{"formula": "one silver atom incorporated on the molybdenum sublattice of Mo3Si at 1.5 Å below the silicon-terminated (110) face", "case": "Ag moves off-site on relaxation", "xc": "r²SCAN+rVV10 on rescaled rev-vdW-DF2 geometries", "remark": "the same calculation in rev-vdW-DF2 missed its lab check on pure metals", "substitution energy (Ag taken from solid Ag, Mo returned to solid Mo) [eV]": 1.76, "segregation energy (from the like site 4.1 Å deep, negative if this site is favored) [eV]": -1.21}
{"formula": "Rh substituting for one Ti atom at a depth of 1.8 Å in Si-terminated C54 TiSi2(111)", "case": "indices refer to a cell with a < b < c", "xc": "r²SCAN+rVV10 on rescaled rev-vdW-DF2 geometries", "remark": "the same calculation in rev-vdW-DF2 missed its lab check on pure metals; the clean surface is partly reconstructed", "substitution energy (Rh taken from solid Rh, Ti returned to solid Ti) [eV]": 0.71, "segregation energy (from the like site 4.7 Å deep, negative if this site is favored) [eV]": -0.16}
{"formula": "F in place of one Mo atom 1.1 Å below the Si-terminated tetragonal MoSi2(112) surface", "case": "F relaxes off the site", "xc": "RPBE on rescaled rev-vdW-DF2 geometries", "remark": "the same calculation in rev-vdW-DF2 missed its lab check on pure metals; metastable, as the impurity lies over 1 eV lower away from the site", "substitution energy (F taken from gaseous HF minus ½ H2, Mo returned to solid Mo) [eV]": 2.93, "segregation energy (from the like site 5.0 Å deep, negative if this site is favored) [eV]": -1.68}
{"formula": "Al/Sc-terminated Al3Sc(111) with one Al atom 2.5 Å below the surface replaced by As", "xc": "rev-vdW-DF2", "remark": "this method missed its lab check on pure metals", "substitution energy (As taken from gaseous AsH3 minus 3/2 H2, Al returned to solid Al) [eV]": -1.17, "segregation energy (from the like site 4.9 Å deep, negative if this site is favored) [eV]": -0.29}
{"formula": "one O atom filling a monovacancy 4.6 Å beneath the Pt(111) surface", "case": "O moves off-site on relaxation", "xc": "rev-vdW-DF2", "remark": "this method missed its lab check on pure metals", "substitution energy (O taken from gaseous H2O minus H2, Pt returned to solid Pt) [eV]": 3.47}
{"formula": "Rh on Zr's site in amorphous ZrB2", "case": "mean over sites", "xc": "PBEsol on r²SCAN geometries", "remark": "not checked against measurements; a learned potential made the glass", "substitution energy (against bulk Rh and bulk Zr) [eV]": 1.41}
{"formula": "one Ti atom filling a monovacancy 1.4 Å beneath the Mo(100) surface", "xc": "RPBE on rescaled rev-vdW-DF2 geometries", "remark": "the same calculation in rev-vdW-DF2 missed its lab check on pure metals", "substitution energy (Ti taken from solid Ti, Mo returned to solid Mo) [eV]": -0.49, "segregation energy (from the like site 4.6 Å deep, negative if this site is favored) [eV]": 0.01}
{"formula": "one ruthenium atom incorporated on the tantalum sublattice of TaSi2 at 4.2 Å below the silicon-terminated (10-12) face", "xc": "r²SCAN+rVV10 on rescaled rev-vdW-DF2 geometries", "remark": "the same calculation in rev-vdW-DF2 missed its lab check on pure metals", "substitution energy (Ru taken from solid Ru, Ta returned to solid Ta) [eV]": 0.75}
{"formula": "one silver atom incorporated in gamma-phase TiAl at the aluminum lattice site 2.7 Å below the (110) surface terminated by aluminum", "case": "hkl relative to the axes of the 4-atom unit cell", "xc": "r²SCAN+rVV10 on rescaled rev-vdW-DF2 geometries", "remark": "the same calculation in rev-vdW-DF2 missed its lab check on pure metals; the slab may have a lower magnetic state", "substitution energy (Ag taken from solid Ag, Al returned to solid Al) [eV]": 1.00, "segregation energy (from the like site 5.5 Å deep, negative if this site is favored) [eV]": -0.09}
{"formula": "one Sb atom filling a monovacancy 2.2 Å beneath the W(110) surface", "xc": "rev-vdW-DF2", "remark": "this method missed its lab check on pure metals", "substitution energy (Sb taken from gaseous SbH3 minus 3/2 H2, W returned to solid W) [eV]": 0.89, "segregation energy (from the like site 4.4 Å deep, negative if this site is favored) [eV]": 0.19}
{"formula": "In in place of one Al atom 5.8 Å below the Al-terminated RuAl(100) surface", "xc": "RPBE on rescaled rev-vdW-DF2 geometries", "remark": "the same calculation in rev-vdW-DF2 missed its lab check on pure metals", "substitution energy (In taken from gaseous InH3 minus 3/2 H2, Al returned to solid Al) [eV]": 0.44}
{"formula": "hafnium in place of an tantalum atom in amorphous Ta36Si14N50", "case": "averaged over sites", "xc": "RPBE on r²SCAN geometries", "remark": "not checked against measurements; a learned potential made the glass; only 1 site gave a value", "substitution energy (against bulk Hf and bulk Ta) [eV]": -0.63}
{"formula": "Al/Ni-terminated NiAl(110) with one Al atom 2.1 Å below the surface replaced by Cl", "xc": "r²SCAN+rVV10 on rescaled rev-vdW-DF2 geometries", "remark": "the same calculation in rev-vdW-DF2 missed its lab check on pure metals", "substitution energy (Cl taken from gaseous HCl minus ½ H2, Al returned to solid Al) [eV]": 4.69, "segregation energy (from the like site 4.2 Å deep, negative if this site is favored) [eV]": -0.23}
{"formula": "Br in place of one W atom 3.1 Å below the Si-terminated tetragonal WSi2(112) surface", "case": "Br relaxes off the site", "xc": "r²SCAN+rVV10 on rescaled rev-vdW-DF2 geometries", "remark": "the same calculation in rev-vdW-DF2 missed its lab check on pure metals; metastable, as a structure with a displaced host atom lies over 1 eV lower", "substitution energy (Br taken from gaseous HBr minus ½ H2, W returned to solid W) [eV]": 6.26}
{"formula": "Al in place of one Ti atom 1.1 Å below the Si/Ti-terminated Ti5Si3(0001) surface", "xc": "r²SCAN+rVV10 on rescaled rev-vdW-DF2 geometries", "remark": "the same calculation in rev-vdW-DF2 missed its lab check on pure metals; the slab may have a lower magnetic state", "substitution energy (Al taken from solid Al, Ti returned to solid Ti) [eV]": 1.17}
{"formula": "one tungsten atom incorporated on the niobium sublattice of NbSi2 at 1.2 Å below the silicon-terminated (10-12) face", "xc": "rev-vdW-DF2", "remark": "this method missed its lab check on pure metals", "substitution energy (W taken from solid W, Nb returned to solid Nb) [eV]": 0.74, "segregation energy (from the like site 4.1 Å deep, negative if this site is favored) [eV]": 0.00}